Simulation summary

DFT-HSE06 predicts that Ba2CoAuN2 (Pmmm) has a theoretical band gap of 0.00 eV. r2SCAN+rVV10 gives NbMo3SSe7 (P3m1) a theoretical band gap of 0.00 eV.